Calculated properties

CoNiF4 (Cmmm), neutral Co-on-Ni antisite defect, supercell of 24 atoms | GGA-PBE | net spin moment of the cell: 3 μB | largest spin moment on one atom: 2.596 μB
ScGa2N3 (P3m1), neutral interstitial Li atom, supercell of 48 atoms | DFT-LDA (remark: doubtful: the moment doesn't fit the electron count, so bands are partly filled on this k-mesh) | net spin moment of the cell: 0.875 μB | largest spin moment on one atom: 0.063 μB
cubic K2SiF6 (Fm-3m), neutral K vacancy, 36-atom cell | r²SCAN | net spin moment of the cell: 1 μB | largest spin moment on one atom: 0.042 μB
defect chalcopyrite zinc indium telluride, neutral In-site vacancy (site 2 of 2), supercell of 35 atoms | GGA-PBE | net spin moment of the cell: 1 μB | largest spin moment on one atom: 0.442 μB
La2Si3O9 (P63/m), Al substituting for Si, 1 out of 6 | PBE+D3 (remark: doubtful: the moment doesn't fit the electron count, so bands are partly filled on this k-mesh) | net spin moment of the cell: 0.685 μB | largest spin moment on one atom: 0.140 μB
Al4Se3S (P3m1), Zn substituting for Al (site 4 of 4), 1 out of 16 | DFT-LDA (remark: doubtful: the moment doesn't fit the electron count, so bands are partly filled on this k-mesh) | net spin moment of the cell: 0.881 μB | largest spin moment on one atom: 0.169 μB
dicalcium nitride hydride (Ca2NH) (P-3m1), C substituting for N, 1 out of 9 | GGA-PBE | net spin moment of the cell: 1 μB
Ba3TiO5 (I4/mcm), neutral Ti vacancy, 36-atom cell | DFT-LDA | net spin moment of the cell: 4 μB